rhombohedral Rb$_{2}$MnFe(CN)$_{6}$ (R$\bar{3}$m) was studied in DFT (r2SCAN), where its minimum C–N interatomic distance equals 1.17 Å, its minimum Fe–C interatomic distance equals 1.87 Å, its minimum Mn–N interatomic distance equals 2.19 Å and its minimum Rb–N interatomic distance equals 3.52 Å.